DFT results

crystal & case & theory & remark & ΔE$_B$(Zn 1s, initial state) with respect to the pristine-film Zn average [eV] & ΔE$_B$(Zn 1s, initial state) with respect to the same site in the defect-free cell [eV] \\
\hline
InGaZnO$_4$ in the amorphous phase & Zn atom (bonded to 4 O; 3.88 Å from the defect) at interstitial H (charge +1; as a hydroxyl; nearest metals Zn at 2.2 Å, Ga at 2.4 Å, In at 2.7 Å, Ga at 2.8 Å and In at 2.9 Å) & r²SCAN & not checked against measurements; a learned potential made the glass; without the cell's charged background, about 0.2 eV higher per unit of positive charge; with the core hole its sign may differ & 0.21 & 0.07 \\